Relaxed structures from a DFT study of NO adsorbed on a free monolayer of WS2

They can include metastable forms and reference structures, such as a clean host or a free molecule. Learned potentials proposed many of the starting structures, and made any amorphous part.

A slab (NOS32W16, net moment 1 μB), relaxed in r2SCAN+rVV10 with the first atom held:
50
Lattice="12.6823 0 0 -6.3411 10.9832 0 0 0 20" pbc="T T F"
S 1.585 0.915 5
S 4.756 0.915 5
S 7.926 0.914 5.001
S 11.097 0.914 5
S 0 3.66 5
S 3.17 3.66 5
S 6.34 3.66 5
S 9.511 3.66 5
S -1.586 6.406 4.998
S 1.586 6.406 4.999
S 4.755 6.406 5.001
S 7.927 6.406 4.999
S -3.171 9.153 5
S 0 9.153 4.999
S 3.17 9.151 5.001
S 6.341 9.153 4.999
W 0 1.83 6.562
W 3.17 1.83 6.562
W 6.341 1.83 6.563
W 9.511 1.829 6.563
W -1.586 4.576 6.562
W 1.585 4.575 6.562
W 4.755 4.574 6.563
W 7.926 4.576 6.562
W -3.171 7.322 6.561
W -0.001 7.322 6.56
W 3.169 7.321 6.564
W 6.342 7.322 6.56
W -4.756 10.068 6.562
W -1.585 10.067 6.562
W 1.585 10.067 6.563
W 4.756 10.067 6.563
S 1.585 0.915 8.125
S 4.755 0.915 8.125
S 7.926 0.914 8.125
S 11.097 0.915 8.125
S 0 3.661 8.125
S 3.169 3.661 8.126
S 6.341 3.66 8.125
S 9.511 3.661 8.124
S -1.585 6.407 8.123
S 1.581 6.405 8.123
S 4.759 6.406 8.121
S 7.926 6.407 8.124
S -3.171 9.152 8.124
S -0.001 9.151 8.125
S 3.171 9.152 8.126
S 6.342 9.152 8.124
N 3.458 6.26 10.972
O 2.98 7.277 11.198

A slab (NOS32W16, net moment 1 μB), relaxed in r2SCAN+rVV10 with the first atom held:
50
Lattice="12.6823 0 0 -6.3411 10.9832 0 0 0 20" pbc="T T F"
S 1.585 0.915 5
S 4.755 0.915 4.999
S 7.926 0.915 4.997
S 11.098 0.915 4.998
S 0 3.661 5
S 3.171 3.66 4.999
S 6.341 3.661 4.999
S 9.512 3.661 4.998
S -1.586 6.406 5
S 1.586 6.406 4.998
S 4.757 6.406 4.999
S 7.927 6.407 4.999
S -3.171 9.152 4.999
S 0 9.153 4.998
S 3.171 9.152 4.998
S 6.342 9.152 4.999
W 0 1.83 6.562
W 3.171 1.83 6.562
W 6.341 1.83 6.561
W 9.512 1.83 6.559
W -1.586 4.575 6.563
W 1.585 4.576 6.561
W 4.756 4.576 6.561
W 7.927 4.576 6.561
W -3.172 7.322 6.562
W 0.002 7.323 6.559
W 3.171 7.322 6.561
W 6.342 7.321 6.561
W -4.756 10.068 6.562
W -1.585 10.067 6.561
W 1.585 10.068 6.56
W 4.756 10.068 6.561
S 1.585 0.915 8.125
S 4.756 0.915 8.123
S 7.927 0.915 8.122
S 11.096 0.915 8.124
S 0.001 3.661 8.125
S 3.171 3.661 8.124
S 6.342 3.661 8.123
S 9.509 3.658 8.122
S -1.584 6.409 8.12
S 1.586 6.407 8.123
S 4.756 6.407 8.124
S 7.927 6.406 8.125
S -3.17 9.152 8.124
S 0.001 9.152 8.123
S 3.171 9.152 8.123
S 6.341 9.152 8.124
N -2.349 5.354 10.996
O -1.698 4.43 11.193

A slab (NOS32W16, net moment 1 μB), relaxed in r2SCAN+rVV10 with the first atom held:
50
Lattice="12.6823 0 0 -6.3411 10.9832 0 0 0 20" pbc="T T F"
S 1.585 0.915 5
S 4.757 0.915 5
S 7.927 0.916 5.001
S 11.098 0.916 5.002
S 0.001 3.662 5.003
S 3.171 3.662 5.002
S 6.342 3.662 5.002
S 9.513 3.662 5.002
S -1.585 6.406 5.001
S 1.586 6.407 5
S 4.757 6.407 5.001
S 7.927 6.407 5.002
S -3.17 9.152 5.001
S 0.001 9.154 5
S 3.171 9.153 5.001
S 6.341 9.153 5.001
W 0.001 1.831 6.564
W 3.171 1.829 6.561
W 6.342 1.831 6.563
W 9.513 1.831 6.564
W -1.584 4.577 6.564
W 1.586 4.578 6.565
W 4.757 4.578 6.564
W 7.927 4.577 6.564
W -3.17 7.322 6.563
W 0 7.323 6.561
W 3.172 7.323 6.563
W 6.341 7.322 6.564
W -4.755 10.068 6.563
W -1.585 10.068 6.562
W 1.586 10.068 6.563
W 4.757 10.068 6.564
S 1.586 0.915 8.125
S 4.756 0.915 8.125
S 7.927 0.915 8.126
S 11.098 0.915 8.126
S 0 3.66 8.127
S 3.173 3.659 8.122
S 6.342 3.661 8.127
S 9.513 3.662 8.127
S -1.584 6.408 8.126
S 1.585 6.411 8.124
S 4.756 6.408 8.127
S 7.927 6.408 8.126
S -3.17 9.153 8.125
S 0 9.153 8.125
S 3.171 9.153 8.126
S 6.342 9.153 8.126
N 2.628 4.858 10.99
O 1.501 4.756 11.177

A slab (NOS32W16, net moment 1 μB), relaxed in r2SCAN+rVV10 with the first atom held:
50
Lattice="12.6823 0 0 -6.3411 10.9832 0 0 0 20" pbc="T T F"
S 1.585 0.915 5
S 4.756 0.915 4.999
S 7.926 0.915 4.998
S 11.098 0.915 4.998
S 0 3.66 4.999
S 3.172 3.66 4.998
S 6.342 3.661 4.999
S 9.512 3.661 4.998
S -1.585 6.406 4.999
S 1.586 6.407 4.997
S 4.757 6.406 4.998
S 7.927 6.407 4.999
S -3.171 9.152 5
S 0 9.152 4.999
S 3.17 9.152 4.997
S 6.343 9.152 4.998
W 0 1.829 6.563
W 3.171 1.831 6.561
W 6.342 1.83 6.561
W 9.512 1.831 6.56
W -1.586 4.576 6.562
W 1.587 4.577 6.559
W 4.757 4.576 6.561
W 7.927 4.576 6.561
W -3.17 7.322 6.562
W 0 7.322 6.561
W 3.171 7.322 6.56
W 6.342 7.322 6.561
W -4.756 10.068 6.562
W -1.585 10.068 6.562
W 1.586 10.068 6.56
W 4.756 10.067 6.559
S 1.587 0.915 8.125
S 4.756 0.915 8.123
S 7.927 0.915 8.123
S 11.095 0.912 8.122
S 0.002 3.663 8.12
S 3.171 3.661 8.123
S 6.342 3.661 8.123
S 9.512 3.66 8.125
S -1.585 6.407 8.124
S 1.586 6.407 8.122
S 4.756 6.407 8.123
S 7.927 6.406 8.124
S -3.17 9.152 8.124
S 0.001 9.152 8.123
S 3.171 9.152 8.122
S 6.34 9.153 8.123
N -0.801 2.598 10.995
O -0.149 1.678 11.203

A slab (NOS32W16, net moment 1 μB), relaxed in r2SCAN+rVV10 with the first atom held:
50
Lattice="12.6823 0 0 -6.3411 10.9832 0 0 0 20" pbc="T T F"
S 1.585 0.915 5
S 4.755 0.915 5
S 7.926 0.916 4.998
S 11.097 0.915 4.999
S 0 3.661 4.999
S 3.17 3.661 5
S 6.34 3.661 5
S 9.51 3.661 4.998
S -1.586 6.407 4.999
S 1.584 6.407 5.001
S 4.755 6.407 5
S 7.925 6.407 4.999
S -3.171 9.153 4.999
S -0.001 9.152 5
S 3.171 9.152 4.999
S 6.341 9.152 5
W 0 1.83 6.562
W 3.17 1.83 6.563
W 6.34 1.83 6.562
W 9.511 1.83 6.561
W -1.586 4.575 6.559
W 1.584 4.576 6.563
W 4.755 4.576 6.562
W 7.926 4.576 6.561
W -3.171 7.322 6.561
W -0.001 7.321 6.563
W 3.17 7.322 6.562
W 6.341 7.322 6.562
W -4.756 10.067 6.562
W -1.587 10.068 6.562
W 1.586 10.069 6.56
W 4.756 10.068 6.562
S 1.584 0.915 8.124
S 4.755 0.915 8.125
S 7.926 0.915 8.123
S 11.096 0.915 8.124
S -0.002 3.661 8.124
S 3.17 3.661 8.125
S 6.341 3.661 8.124
S 9.511 3.661 8.123
S -1.589 6.404 8.123
S 1.585 6.407 8.126
S 4.755 6.407 8.124
S 7.926 6.407 8.124
S -3.171 9.152 8.126
S 0.001 9.155 8.121
S 3.17 9.153 8.124
S 6.341 9.153 8.124
N -0.768 8.086 10.997
O -0.118 7.163 11.195
